DFT results

At the PET-MAD-S 1.6 (machine-learned potential) level, ordered Sn₀.₅Ge₀.₅Te (No. 12) ((100)-plane biaxial strain: -0.75%) shows a volume per atom of 30 Å^3/atom.
At the PBE level, TiNbO₄ (No. 65) shows a density of states within about 0.2 eV of the Fermi energy of 0.600 states/eV per atom.